compound & symmetry & method & formation energy from the elements [eV/atom] & measured \\
\hline
Li2MgSn2Se4 & R3m & r²SCAN+rVV10 & -0.95 & - \\
Ba3La2Sc5O13 & P4/mmm & r2SCAN meta-GGA & -3.56 & - \\
CuBSe2 & Pna21 & r²SCAN+rVV10 & -0.19 & - \\
TlTi5O4Te2 & P4/mmm & r2SCAN meta-GGA & -2.06 & - \\
Rb3Sr5Ru4MoRe3O32 & P-4 & r2SCAN meta-GGA & -2.01 & - \\
Ti2FeHg2 & I4/mmm & r2SCAN meta-GGA & -0.08 & - \\
BaSrCuAlO3Te & P4/nmm & HSE06+D3 & -2.39 & - \\
SrNb6O16 & Cm & r2SCAN meta-GGA & -2.97 & - \\
Na3CrO4 & Pmn21 & r2SCAN meta-GGA & -2.01 & - \\
Ni16Ge15Sb & Pm & r2SCAN meta-GGA & -0.24 & - \\
CoTe & P-3m1 & r2SCAN meta-GGA & 0.02 & CoTe (NiAs type, P63/mmc): formation enthalpy = -0.195 eV/atom (298 K) \\
TaMoSn & P4/nmm & r2SCAN meta-GGA & 0.13 & - \\
TlVO3 & Pbcm & r²SCAN+U+rVV10 & -1.95 & - \\
Lu3Ir4Si4 & Immm & DFT-LDA & -1.03 & - \\
HfOI2 & Immm & r2SCAN meta-GGA & -1.91 & - \\
SrZn2Si2 & I4/mmm & r2SCAN meta-GGA & -0.36 & - \\